Computed values

compound; symmetry; method; effective mass of electrons [m0]
Al5As3Se3; Pmm2; r2SCAN; 0.39
PbRuP2O8; C2/m, #12; r2SCAN; 6.20
SnThNa2Se4; P2/m, #10; r2SCAN+rVV10; 0.96
stannite copper cadmium tin sulphide; -; r2SCAN; 0.10
Li5InO4; P2/m; r2SCAN; 0.54
InTl2CsCl6; R-3, #148; r2SCAN+rVV10; 3.60
LaPrCr2O8; I-4m2; r2SCAN+U; 4.10
UY2K3Se6; C2/m, #12; r2SCAN+rVV10; 0.49
AlBiO3; R-3, #148; r2SCAN+rVV10; 1.00
Cs2PbSe2O6; R-3m, #166; r2SCAN; 0.48
Ca2K2CsCl7; I4/mmm, #139; r2SCAN+rVV10; 0.48
CdTmCsTe3; Cmcm, #63; r2SCAN+rVV10; 0.50